{"formula": "ruthenium cobalt nickel germanide RuCo2NiGe2", "sg": "#156", "xc": "HSE03", "calculated VBM–CBM gap [eV]": 0.0}